Calculated properties

According to ωB97M-V//ωB97X-D3(BJ), loss of NH2 from gas-phase CoCl2(NH2)⁺ to form CoCl2⁺ (remark: not checked against measurements) has a dissociation energy at 0 K of 2.27 eV.
At the ωB97M-V//ωB97X-D3(BJ) level, formation of rearranged Si(O)H⁺ from Si(O)H2⁺ by H-atom loss in the gas phase (remark: not checked against measurements; the ion is at best metastable) shows a dissociation energy at 0 K of -0.93 eV.
According to ωB97M-V//ωB97X-D3(BJ), the gas-phase dissociation TiMeCl2⁺ → TiMeCl⁺ + Cl (remark: not checked against measurements) has a dissociation energy at 0 K of 3.68 eV.
At the ωB97M-V//ωB97X-D3(BJ) level, the gas-phase dissociation C3F8⁻ (much stretched) → C2F5 + CF3⁻ (parent molecule: octafluoropropane) (remark: not checked against measurements; the ion is at best metastable) shows a dissociation energy at 0 K of 2.05 eV.
According to ωB97M-V//ωB97X-D3(BJ), the gas-phase dissociation W(NtBu)2(NMe2)2⁺ → W(NtBu)2(NMe2)⁺ + NMe2 (remark: not checked against measurements) has a dissociation energy at 0 K of 3.13 eV.
According to ωB97M-V//ωB97X-D3(BJ), the gas-phase dissociation NiHCl⁻ → NiH⁻ + Cl (remark: not checked against measurements; a ground state's spin is unsure) has a dissociation energy at 0 K of 5.56 eV.
According to ωB97M-V//ωB97X-D3(BJ), the gas-phase dissociation SiMeI⁺ → SiI⁺ + CH3 (remark: not checked against measurements) has a dissociation energy at 0 K of 1.89 eV.
According to ωB97M-V//ωB97X-D3(BJ), the ZrCl4⁻ + C2H4 dissociation channel of gas-phase ZrCl4(C2H4)⁻ (remark: not checked against measurements) has a dissociation energy at 0 K of 0.59 eV.
According to ωB97M-V//ωB97X-D3(BJ), the gas-phase reaction PbF4⁻ → PbF3⁻ + F (remark: not checked against measurements) has a dissociation energy at 0 K of 2.06 eV.
According to ωB97M-V//ωB97X-D3(BJ), the gas-phase reaction POCl3⁻ → PCl3⁻ + O (remark: not checked against measurements) has a dissociation energy at 0 K of 5.56 eV.
At the ωB97M-V//ωB97X-D3(BJ) level, the dissociation of gas-phase CH2FCHF2⁺ into CH2FCHF⁺ and F (parent molecule: 1,1,2-trifluoroethane) (remark: not checked against measurements) shows a dissociation energy at 0 K of 2.10 eV.
At the ωB97M-V//ωB97X-D3(BJ) level, cleavage of free MoClBr3⁺ into MoClBr2 and Br with the charge retained on the Br fragment (remark: not checked against measurements) shows a dissociation energy at 0 K of 5.65 eV.
At the ωB97M-V//ωB97X-D3(BJ) level, the gas-phase dissociation AlMeF2⁺ → AlF2⁺ + CH3 (remark: not checked against measurements) shows a dissociation energy at 0 K of 1.54 eV.
According to ωB97M-V//ωB97X-D3(BJ), the gas-phase dissociation Zr(tBu)Cl3⁺ → ZrCl3⁺ + tBu (remark: not checked against measurements) has a dissociation energy at 0 K of 2.36 eV.
According to ωB97M-V//ωB97X-D3(BJ), the breakup of the free negative ion SeF6⁻ into SeF5 and F⁻ fragments (remark: not checked against measurements; unsure, as CCSD(T) disagrees) has a dissociation energy at 0 K of 3.65 eV.
According to ωB97M-V//ωB97X-D3(BJ), the gas-phase dissociation Ir(EtCp)⁺ → Ir + EtCp⁺ (remark: not checked against measurements; includes a large, rough spin-orbit shift; a ground state's spin is unsure) has a dissociation energy at 0 K of 4.64 eV.
According to ωB97M-V//ωB97X-D3(BJ), the gas-phase dissociation RhH⁺ → Rh⁺ + H (remark: not checked against measurements; an atom's spin-orbit lowering may be too small) has a dissociation energy at 0 K of 1.83 eV.
At the ωB97M-V//ωB97X-D3(BJ) level, the gas-phase dissociation Ti(NMe2)(OH)3⁺ → Ti(NMe2)(OH)2⁺ + OH (remark: not checked against measurements) shows a dissociation energy at 0 K of 3.60 eV.
According to ωB97M-V//ωB97X-D3(BJ), the YCl2⁻ + SH dissociation channel of gas-phase YCl2(SH)⁻ (remark: not checked against measurements) has a dissociation energy at 0 K of 3.82 eV.
At the ωB97M-V//ωB97X-D3(BJ) level, loss of CO from gas-phase RuCl2(CO)2⁺ to form RuCl2(CO)⁺ (remark: not checked against measurements; a ground state's spin is unsure) shows a dissociation energy at 0 K of 1.29 eV.
At the ωB97M-V//ωB97X-D3(BJ) level, the gas-phase dissociation B(CH2SiMe3)Cl2⁺ → BCl2 + CH2SiMe3⁺ (rearranged) (remark: not checked against measurements) shows a dissociation energy at 0 K of 1.59 eV.
According to ωB97M-V//ωB97X-D3(BJ), the gas-phase dissociation nacnac⁺ (rearranged) → CH3NC(CH3)CHC(CH3)NCH2⁺ + H (parent molecule: the neutral radical of the N,N'-dimethyl-2,4-pentanediiminato ligand) (remark: not checked against measurements) has a dissociation energy at 0 K of 5.10 eV.
At the ωB97M-V//ωB97X-D3(BJ) level, the breakup of the free negative ion IrO2I2⁻ into IrOI2 and O⁻ fragments (remark: not checked against measurements) shows a dissociation energy at 0 K of 5.82 eV.
At the ωB97M-V//ωB97X-D3(BJ) level, the gas-phase dissociation Ta(NtBu)F2⁻ → Ta(NtBu)F⁻ + F (remark: not checked against measurements) shows a dissociation energy at 0 K of 6.68 eV.